| compound | symmetry | method | extinction ratio of the wire-grid polariser at a wavelength of 248 nm [dB] | wire-grid polarizer transmittance at 248 nm [%] |
|---|---|---|---|---|
| BaRhPb | Pnma | Meep, on r2SCAN+rVV10 | 21.0 | 44 |
| HO₈V₃ | No. 11 | Meep, on r2SCAN+U with the gap of HSE06 | 26.7 | 47 |